Computed values

When In2AlGaSSe3 in P3m1 is calculated with r2SCAN+D3(BJ) (remark: doubtful: the cell and its end members may not have kept one structure), the E_mix (ref. In2Ga2SSe3 and In2Al2SSe3, both P3m1) is -10.39 meV/atom.